With r²SCAN+D4, we obtain for ordered MgSe₀.₅Te₀.₅ (110) (I4̄2d, tetragonal) (17.5 Å thick layer) a surface energy σ of 0.5 J/m2.
Calculations on In₄Pd₅Hf (110) (P4/mmm, tetragonal) (9.4 Å thick layer) with r²SCAN+D3(BJ)-ATM+SOC (remark: doubtful: it includes the strain energy of another functional's geometry) yield a surface energy σ of 1.2 J/m2.
Calculations on TiHfN (112̄0) (P3m1, trigonal) (9.3 Å thick layer) with r²SCAN+SOC (remark: doubtful: it includes the strain energy of another functional's geometry) yield a surface energy σ of 2.4 J/m2.
With DFT (r2SCAN), we obtain for Zn₂Fe (010) (Cmcm, orthorhombic) (13.9 Å thick layer) (remark: doubtful) a surface energy σ of 1.5 J/m2.
With hybrid DFT (HSE06), we obtain for the (11-20) surface of In3AlSb4 (P3m1) (4.5 Å film) a surface energy σ of 0.3 J/m2.
With optB88-vdW, we obtain for SnPb₄SSe₄ (010) (C2/m, monoclinic) (6.4 Å thick layer) (remark: doubtful: it includes the strain energy of another functional's geometry) a surface energy σ of 0.7 J/m2.
Calculations on SnGa₂Pt₇ (100) (I4/mmm, tetragonal) (6.1 Å thick layer) with PET-MAD-S 1.6 (machine-learned potential) yield a surface energy σ of 1.7 J/m2.
Calculations on SnPtCa (101̄0) (P6̄2m, hexagonal) (19.1 Å thick layer) with r²SCAN+SOC (remark: doubtful: it includes the strain energy of another functional's geometry) yield a surface energy σ of 1.0 J/m2.
Calculations on GaCd₂AgSe₄ (100) (I4̄2m, tetragonal) (12.0 Å thick layer) with HISS (remark: doubtful: it includes the strain energy of another functional's geometry) yield a surface energy σ of 0.6 J/m2.
Calculations on ScRbTe₂ (112̄0) (P6₃/mmc, hexagonal) (4.3 Å thick layer) with GAM (remark: doubtful: it includes the strain energy of another functional's geometry) yield a surface energy σ of 0.1 J/m2.
With r²SCAN+SOC, we obtain for the (001) surface of MoSi2 (Pnma) (4.2 Å film) a surface energy σ of 2.7 J/m2.
With DFT (r2SCAN), we obtain for Al₂NiIr₂Ru₃ (110) (P4/mmm, tetragonal) (5.8 Å thick layer) a surface energy σ of 2.7 J/m2.
Calculations on AlNaSe₂ (100) (I4/mcm, tetragonal) (15.1 Å thick layer) with DFT (r2SCAN) yield a surface energy σ of 0.2 J/m2.
Calculations on the (010) surface of MoPt5 (Cmmm) (11.8 Å film) with DFT (r2SCAN) yield a surface energy σ of 1.8 J/m2.
Calculations on PtRhScY (110) (P4mm, tetragonal) (7.0 Å thick layer) with HSE12s (remark: doubtful: it includes the strain energy of another functional's geometry) yield a surface energy σ of 1.3 J/m2.
Calculations on ordered In₀.₅Al₀.₅As (112̄0) (P3m1, trigonal) (4.1 Å thick layer) with DFT (LDA) (remark: doubtful: it includes the strain energy of another functional's geometry) yield a surface energy σ of 0.6 J/m2.
Calculations on CdSbO₂Cl (010) (P2₁/m, monoclinic) (10.0 Å thick layer) with vdW-DF3-opt1 (remark: doubtful: it includes the strain energy of another functional's geometry) yield a surface energy σ of 0.7 J/m2.
Calculations on HgK₂Te₂ (010) (C2/m, monoclinic) (10.6 Å thick layer) with hybrid DFT (HSE06) yield a surface energy σ of 0.1 J/m2.
Calculations on monoclinic MoZnO₄ (001) (4.9 Å thick layer) with PBEsol+U (remark: doubtful: it includes the strain energy of another functional's geometry) yield a surface energy σ of 0.5 J/m2.
With DFT (r2SCAN), we obtain for Zn₃TiZr₂ (101) (P4/mmm, tetragonal) (12.2 Å thick layer) a surface energy σ of 2.1 J/m2.
With LDA+SOC, we obtain for Rh₅Cr (101̄0) (P6̄2m, hexagonal) (4.0 Å thick layer) (remark: doubtful: it includes the strain energy of another functional's geometry) a surface energy σ of 3.2 J/m2.
Calculations on AlCu₂Pd (110) (F4̄3m, cubic) (6.3 Å thick layer) with TM (remark: doubtful: it includes the strain energy of another functional's geometry) yield a surface energy σ of 1.9 J/m2.
With WC, we obtain for the (101) surface of ThCr2Si2-type BaRh2As2 (I4/mmm) (7.7 Å film) (remark: doubtful: it includes the strain energy of another functional's geometry) a surface energy σ of 1.0 J/m2.
Calculations on the (001) surface of AgAl (Fd-3m) (4.0 Å film) with hybrid DFT (HSE06) (remark: doubtful: it includes the strain energy of another functional's geometry) yield a surface energy σ of 1.0 J/m2.